TiSi2 (001) (Fddd) on Ba4Ta2O9 (0001) (P63/m) by r2SCAN+rVV10 with HSE06 band edges (remark: this method failed a lab check: a barrier's change between two metals on one substrate) => electron injection barrier 4.65 eV, hole injection barrier 0.949 eV
film of La (0001) (P63/mmc) on InTe (111) (Fm-3m) by r2SCAN+rVV10 => work of separation 1.96 J/m^2, shortest nearest-neighbor distance across the interface 2.94 Å, work function difference (film minus the substrate) -1.60 eV